| Crystal | Symmetry | Theory | Remark | Mixing enthalpy with respect to I4/mmm Rb2CuAuI6 and I4/mmm Rb2CuAuBr6 [meV per atom] |
|---|---|---|---|---|
| AuCuRb2I4Br2 | Fmmm, No. 69 | GGA-PBEsol | doubtful: the cell and its end members may not have kept one structure | 14.15 |
| AuCuRb2IBr5 | Fmm2, No. 42 | PET-OMat-S (machine-learned potential) | doubtful: the cell and its end members may not have kept one structure | -2.498 |